First-principles data

Task: estimate the r²SCAN result for GaAg9Se6 (P2_13, #198).
Answer: shear modulus 12 GPa and Young's modulus 35 GPa

Task: estimate the r2SCAN+rVV10 result for PaB12 (Fm-3m, #225).
Answer: shear modulus 233 GPa and Young's modulus 533 GPa

Task: estimate the r²SCAN result for Mo5Ta (C2/m, #12).
Answer: shear modulus 120 GPa and Young's modulus 311 GPa

Q: What does r²SCAN give for YSr5O6 (C2/m, #12)?
A: The shear modulus is 65 GPa and the Young's modulus is 160 GPa.

Q: What does r²SCAN give for Zr5Sc2O13 (R3, #146)?
A: The shear modulus is 100 GPa and the Young's modulus is 259 GPa.

Q: What does r2SCAN+rVV10 give for Ge3Te2S (P3m1, #156)?
A: The shear modulus is 24 GPa and the Young's modulus is 59 GPa.

Task: estimate the r2SCAN+rVV10 result for KLiSe (P4/nmm).
Answer: shear modulus 17 GPa and Young's modulus 42 GPa

Task: estimate the r²SCAN result for Mn2ScB2 (I4/mmm, #139).
Answer: shear modulus 121 GPa and Young's modulus 283 GPa

Task: estimate the r²SCAN result for MgMo2O7 (P21/c).
Answer: shear modulus 18 GPa and Young's modulus 45 GPa

Q: What does r2SCAN+rVV10 give for AlHgSbTe (R3m, #160)?
A: The shear modulus is 22 GPa and the Young's modulus is 57 GPa.

Task: estimate the r2SCAN+rVV10 result for ordered Hg0.8Cd0.2S (P3m1, #156).
Answer: shear modulus 14 GPa and Young's modulus 38 GPa

Task: estimate the r2SCAN+rVV10 result for InLiTeSe (I2_12_12_1, #24).
Answer: shear modulus 13 GPa and Young's modulus 35 GPa

Task: estimate the r²SCAN result for Pb8Mn11 (Pnma, #62).
Answer: shear modulus 19 GPa and Young's modulus 51 GPa

Task: estimate the r²SCAN result for Zr4Pt2N (Fd-3m).
Answer: shear modulus 78 GPa and Young's modulus 204 GPa

Task: estimate the LDA result for MoZrSi (Pnma, #62).
Answer: shear modulus 108 GPa and Young's modulus 274 GPa

Q: What does r2SCAN+rVV10 give for CdCaO2 (P4/mmm, #123)?
A: The shear modulus is 71 GPa and the Young's modulus is 182 GPa.